First-principles data

Zn$_{6}$Pd$_{3}$Ta$_{2}$Zr (space group Imm2) was studied in PET-MAD-S 1.6 (machine-learned potential) (remark: without LO-TO splitting), where its highest Γ-point phonon frequency equals 226 1/cm.

CsPbGaCl6 (space group P312) (on the lattice of CsPbInCl6) was studied in r2SCAN (remark: without LO-TO splitting), where its highest Γ-point phonon frequency equals 266 1/cm.

AlLi$_{2}$BS$_{4}$ (space group I-4) was studied in MACE-MPA-0+D3(BJ) (machine-learned potential) (remark: without LO-TO splitting), where its highest Γ-point phonon frequency equals 615 1/cm.

Within PET-OMat-S (machine-learned potential), MoNb$_{7}$ (space group P4/mmm) (remark: without LO-TO splitting) is found to have a highest Γ-point phonon frequency of 229 1/cm.

Within PBEsol, B5P2AsBi2 (space group C2) (at 10 GPa) (remark: without LO-TO splitting) is found to have a highest Γ-point phonon frequency of 814 1/cm.

Within PBEsol, CuSc$_{6}$P$_{2}$ (space group P-62m) (remark: without LO-TO splitting) is found to have a highest Γ-point phonon frequency of 283 1/cm.

Within PBEsol, CsHF (space group C2/m) (uniaxial [100] strain of -1.5%) (remark: without LO-TO splitting) is found to have a highest Γ-point phonon frequency of 4007 1/cm.

PbAuCs$_{2}$F$_{6}$ (space group Fm-3m) was studied in SevenNet-l3i5 (machine-learned potential) (remark: without LO-TO splitting), where its highest Γ-point phonon frequency equals 380 1/cm.

CdY3N (space group Pmmm) was studied in HSE12s (remark: without LO-TO splitting), where its highest Γ-point phonon frequency equals 391 1/cm.

ordered Ga$_{0.5}$Al$_{0.5}$BP$_{2}$ (space group Amm2) was studied in SevenNet-l3i5 (machine-learned potential) (remark: without LO-TO splitting), where its highest Γ-point phonon frequency equals 726 1/cm.

Within r2SCAN, BiSc$_{4}$Te$_{4}$ (space group C2/m) (remark: without LO-TO splitting) is found to have a highest Γ-point phonon frequency of 222 1/cm.

Within HSE06, BaMn2Sn2 (space group I4/mmm) (remark: without LO-TO splitting) is found to have a highest Γ-point phonon frequency of 187 1/cm.

Within HSE12s+SOC, PtV (space group P4/mmm) (+2% equibiaxial strain in (001)) (remark: without LO-TO splitting) is found to have a highest Γ-point phonon frequency of 245 1/cm.

GaSrN (space group P4/nmm) was studied in MACE-MPA-0 (machine-learned potential) (remark: without LO-TO splitting), where its highest Γ-point phonon frequency equals 617 1/cm.

Within r2SCAN, AlGa$_{5}$InAs$_{7}$ (space group R3m) (remark: without LO-TO splitting) is found to have a highest Γ-point phonon frequency of 373 1/cm.

Au2ZnSiS2Te2 (space group C2) was studied in HSE06 (remark: without LO-TO splitting), where its highest Γ-point phonon frequency equals 546 1/cm.